| Formula | Symmetry | Case | Functional | Mean Bader charge on 2 O atoms at 3.8 Å from the defect centre [e] | Hf Bader charge (one atom, 4.0 Å from the defect center) [e] |
|---|---|---|---|---|---|
| monoclinic HfO₂ | P2₁/c, no. 14 | F dopant on an O site adjacent to a La dopant on a Hf site, net charge -2, at the O lattice position having 3 Hf atoms 2.04 to 2.14 Å away | DFT (r2SCAN) | -1.33 | 2.53 |